{"formula": "the reaction RuO(Me-amd)* → Ru(Me-amd)* + O* on Ru(10-15)", "case": "Me-amd: N,N'-dimethylacetamidinate", "xc": "optB88-vdW//rev-vdW-DF2", "remark": "the same calculation in rev-vdW-DF2 missed its lab check", "forward barrier E_a,fwd, referenced to the adsorbed reactant [eV]": 0.61}